Calculated properties

Au5 Cu2 (No. 15), (0 0 1) face, thickness t = 3.6 Å / HSE / E_vac − E_F: 4.6 eV
Cr1 Li2 Na1 O4 (No. 121), (1 0 0) face, thickness t = 10.0 Å / WC / E_vac − E_F: 4.0 eV
C1 Co2 Mn1 Sc1 (No. 123) / DFT-LDA / density of states within about 0.4 eV of the Fermi energy: 0.847 states/eV per atom / degree of spin polarisation around E_F: -39.00 % / largest local magnetic moment (spin contribution): 1.054 μ_B / spin-orbit-induced magnetic anisotropy energy (positive for an easy axis): -0.080 meV per atom / K_MCA (> 0 for an easy axis): -1.171 MJ/m³ / orbital magnetic moment of the most magnetic element: 0.053 μ_B
As1 Ca2 Mg1 Sb1 (No. 36) / r²SCAN / a-axis length: 4.407 angstrom / cell parameter along the b axis: 16.54 angstrom / unit cell dimension c: 7.671 angstrom
ordered Mg0.75Zn0.25Cu2 (No. 8), neutral vacancy on the Cu sublattice (site 5 of 6), pure-element reservoirs, 36-atom supercell / HSE (remark: doubtful: it includes the strain energy of another functional's geometry) / formation enthalpy: 0.8 eV
In1 N1 Zr2 (No. 63) / GGA-PBEsol / density of states within about 0.2 eV of the Fermi energy: 0.533 states/eV per atom / G_Hill: 70.11 GPa / Young's modulus (Voigt–Reuss–Hill average): 179.8 GPa / Poisson's ratio (Hill): 0.282 / longitudinal sound velocity v_l (polycrystalline): 5.475 km s⁻¹ / isotropic aggregate V_S: 3.018 km s⁻¹
ordered Ba0.5Sr0.5Ga2O4 (No. 44), neutral vacancy on the Ga sublattice, 28 atoms/cell / r2SCAN+D3(BJ)-ATM / calculated largest energy gap near the Fermi level: 2.685 eV / calculated electronic gap between occupied and empty levels: 0.705 eV
B5 In2 N7 (No. 8), Cd incorporated on the In sublattice (site 2 of 2), 16.7% Cd-doped / revPBE0 (remark: doubtful) / total spin moment per cell: 0.000 μ_B / largest local magnetic moment (spin contribution): 0.149 μ_B
NiCuZnAl (F-43m), (110) surface, 4.1 Å film / r²SCAN / mean nearest-neighbour distance: 2.447 angstrom / film thickness (nucleus to nucleus): 2.394 angstrom / shortest interatomic distance: 2.415 angstrom
AuCu5 (P-62m), (10-10) surface, 3.9 Å film / r²SCAN / mean nearest-neighbour distance: 2.471 angstrom / film thickness (nucleus to nucleus): 2.458 angstrom / shortest interatomic distance: 2.433 angstrom
Ge1 Ru3 Si2 Ta3 (No. 189) / HSE (remark: doubtful: it includes the strain energy of another functional's geometry) / E_form: -0.7 eV atom⁻¹
Nb1 Sn1 (No. 63), (0 0 1) face, thickness t = 17.7 Å / MS-PBEl / density of states within about 0.2 eV of the Fermi energy: 0.540 states/eV per atom